a Si dangling bond (backed by three C) with added F near the interface of SiO2 on 4H-SiC(11-20) (0.8 Å into the 4H-SiC from interface 1) was studied in HSE06 hybrid DFT (remark: one site in one model), where its net spin moment (charge state +1) equals 1 μB, its length of the F atom's shortest bond, to Si (charge state +1) equals 1.582 Å, its intrinsic atomic orbital (IAO) charge of the F atom (charge state +1) equals -0.51 e and its largest Hirshfeld spin of one atom, on C (charge state +1) equals 0.53 μB.